Calculated properties

β-Si3N4(0001) with 6.0 NH2/nm² and 6.0 NH/nm², band of the Si-N stretch of NH bonded to Hf and Si (mixed with the twist of NH2 bonded to Hf and Si; one mode per cell) at the reacting site after the step N-H* + N-Hf(NH2)3* → (N)2Hf(NH2)2* + NH3 (earlier: HfCl4 binds at N-H and loses Cl as HCl, then NH3 replaces the grafted group's Cl with NH2, releasing HCl (three times)), 1.5 nm² surface cell by rev-vdW-DF2 (remark: not checked against measurements; the product may have lower forms) -> out-of-plane IR intensity per cell 100 km/mol
gaseous NbCl4(OtBu), name: (tert-butoxo)tetrachloroniobium by ωB97M-V without VV10//ωB97X-D3(BJ) -> permanent dipole moment 5.25 D